Computed values

r²SCAN+SOC run on Cd1 Pb3 Se4 Sn2 Te2 [C2, no. 5] (remark: doubtful: it includes the strain energy of another functional's geometry) finished: energy of mixing from Pb2SnSe2Te and Cd2SnSe2Te in the Immm structure = 6.045 meV/atom